DFT results

[r²SCAN ΔSCF] non-crystalline Ga-Zn oxide of metal composition Ga:Zn = 1:5, Zn atom (neighbours O at 1.80, 1.84 and 2.06 Å; nearest metal Ga at 2.75 Å; 2.06 Å from the defect) at an O vacancy (charge +2; the missing O was bonded to 1 Ga and 3 Zn; nearest metals Ga at 2.0 Å, Zn at 2.1 Å, Zn at 2.6 Å, Zn at 2.7 Å and Ga at 3.2 Å) (remark: not checked against measurements; a learned potential made the glass; without the cell's charged background, about 0.2 eV higher per unit of positive charge): core-level Zn 2p binding-energy shift (relative to its element's mean in the defect-free film) = 1.51 eV
[PBEsol ΔSCF on r²SCAN+rVV10 geometries] α-cristobalite SiO2(101) with 4.9 single silanols per nm², C atom (in C7H9MgO3; bonded to H and 2 C; C-C 1.37 to 1.44 Å) of the adsorbed product of the step O-Mg(EtCp)* + O3 → O-Mg(EtCpO3)* (earlier: Mg(EtCp)2 binds at O-H and loses EtCp as EtCpH), coverage 0.61 per nm² (remark: its lab check passed, but had no case like this; the product may have lower forms): core-level C 1s binding energy (from the vacuum level of the adsorbate-free surface, calibrated to one measured line) = 290.07 eV
[r²SCAN ΔSCF on r²SCAN+rVV10 geometries] bare W(110), Cl atom (in Cl3Si; bonded to Si) of the adsorbed product of the step SiCl4 → SiCl3* + Cl*, coverage 0.88 per nm² (remark: not checked against measurements; the product may have lower forms): initial-state part of the Cl 2p3/2 shift (relative to Cl bonded to Si in gaseous SiCl4, after adding the adsorbate-free surface's work function) = -0.36 eV
[DD-r²SCAN] 4H-SiC in P63mc, F replacing C neighboring C on the Si site, hexagonal Si site plus cubic (k) C site, M(q = +2) = 1 μ_B, M(q = +1) = 0 μ_B (remark: may be a broken-symmetry spin state; one vibration describes it poorly; such values missed their lab check): Huang Rhys factor (charge +2, from the geometry of charge +1) = 18, effective phonon energy (charge +2, along the +2/+1 configuration coordinate) = 32 meV, Huang Rhys factor (charge +1, from the geometry of charge +2) = 11, effective phonon energy (charge +1, along the +2/+1 configuration coordinate) = 41 meV, emission width at 0 K (hole capture at charge +1) = 0.30 eV